DFT results

With r2SCAN with half a core hole, we obtain for an O atom (neighbours Ga at 1.82 Å (which has 4 O), In at 2.21 Å (7 O), In at 2.22 Å (5 O); 2.97 Å from the defect) at an O vacancy (charge 0; the missing O was bonded to 1 In and 2 Ga; nearest metals In at 1.7 Å, Ga at 1.8 Å, Ga at 2.8 Å, Ga at 3.1 Å and In at 3.3 Å) in In-Ga-O in the amorphous phase (In:Ga at. ratio 1:2) (remark: such values missed their lab check; a learned potential made the glass; includes a lasting rearrangement of the glass) an O K-edge XAS onset shift vs. the same atom in the defect-free structure of -0.55 eV and an O K-edge XAS centroid shift vs. the same atom in the defect-free structure of -0.11 eV.
With r2SCAN with half a core hole, we obtain for an O atom (of a hydroxyl; neighbours Ga at 1.94 Å (which has 4 O), Zn at 2.04 Å (4 O); H at 0.970 Å; 0.97 Å from the defect) at interstitial H (charge +1; as a hydroxyl; nearest metals Ga at 2.5 Å, Zn at 2.5 Å, In at 3.0 Å, Ga at 3.4 Å and In at 3.4 Å) in amorphous In-Ga-Zn oxide (In:Ga:Zn = 1:4:1) (remark: such values missed their lab check; a learned potential made the glass) an O K-edge XAS onset shift vs. the same atom in the defect-free structure of 2.23 eV and an O K-edge XAS centroid shift vs. the same atom in the defect-free structure of 1.41 eV.
Calculations on an O atom (of a hydroxyl; neighbours In at 2.16 Å (which has 5 O), In at 2.36 Å (6 O); H at 0.976 Å; 0.98 Å from the defect) at interstitial H (charge +1; as a hydroxyl; nearest metals In at 2.6 Å, In at 2.6 Å, In at 3.0 Å, In at 3.4 Å and In at 3.4 Å) in In-Ga-O in the amorphous phase (In:Ga at. ratio 1:1) with r2SCAN with a full core hole (remark: such values missed their lab check; a learned potential made the glass) yield an O K-edge XAS onset shift vs. the same atom in the defect-free structure of 2.17 eV and an O K-edge XAS centroid shift vs. the same atom in the defect-free structure of 0.61 eV.
With LAK with a full core hole on r2SCAN geometries, we obtain for an O atom (neighbours Ga at 1.77 Å (which has 4 O), Ga at 1.80 Å (4 O); 2.2 Å from the defect) at an O vacancy (charge +2; the missing O was bonded to 1 In and 2 Ga; nearest metals Ga at 2.0 Å, In at 2.4 Å, Ga at 2.5 Å, Ga at 3.4 Å and Ga at 3.7 Å) in amorphous In-Ga oxide (In:Ga = 1:5) (remark: such values missed their lab check; a learned potential made the glass; the structure isn't a minimum in HSE06; includes a lasting rearrangement of the glass) an O K-edge XAS onset shift vs. the same atom in the defect-free structure of -1.59 eV and an O K-edge XAS centroid shift vs. the same atom in the defect-free structure of -0.64 eV.
With r2SCAN with half a core hole, we obtain for an O atom (of a hydroxyl; neighbours Zn at 1.94 Å (which has 4 O), Zn at 2.03 Å (4 O), Zn at 2.26 Å (4 O); H at 0.983 Å; 0.98 Å from the defect) at interstitial H (charge +1; as a hydroxyl; nearest metals Zn at 2.2 Å, Zn at 2.4 Å, Zn at 2.4 Å, Zn at 2.7 Å and In at 2.7 Å) in In-Zn-O in the amorphous phase (In:Zn at. ratio 1:5) (remark: such values missed their lab check; a learned potential made the glass; includes a lasting rearrangement of the glass) an O K-edge XAS onset shift vs. the same atom in the defect-free structure of 1.60 eV and an O K-edge XAS centroid shift vs. the same atom in the defect-free structure of 1.29 eV.
Calculations on an O atom (neighbours Ga at 1.79 Å (which has 4 O), Ga at 1.82 Å (4 O), Zn at 2.10 Å (5 O); 3.01 Å from the defect) at an O vacancy (charge +2; the missing O was bonded to 3 Ga; nearest metals Ga at 2.0 Å, Ga at 2.5 Å, Ga at 3.1 Å, Ga at 3.5 Å and Ga at 3.5 Å) in Ga-Zn-O in the amorphous phase (Ga:Zn at. ratio 2:1) with r2SCAN with half a core hole (remark: such values missed their lab check; a learned potential made the glass) yield an O K-edge XAS onset shift vs. the same atom in the defect-free structure of -0.14 eV and an O K-edge XAS centroid shift vs. the same atom in the defect-free structure of 0.06 eV.